DFT results

With HSE06, we obtain for MgAgAlTe3 [Cm, #8] a ⟨d⟩ from the Al site to its 4 NNs of 2.648 angstrom.